DFT results

## [Hf(C4H2O4)(OH)2(H2O)5] species in an aqueous medium, dodecahedral, singlet, ligand bound by 1 carboxyl O; ligand, in any protonation state: maleate
B3LYP-D4/C-PCM with no outer waters results
highest harmonic wavenumber: 3831 cm-1

## [Zr(C6H5O3)(OH)(H2O)4]2+ in water, pentagonal bipyramidal, singlet, ligand bound by 1 carbonyl O and 1 phenolic O; ligand, in any protonation state: maltolate
B3LYP-D4/C-PCM with no outer waters results
highest harmonic wavenumber: 3870 cm-1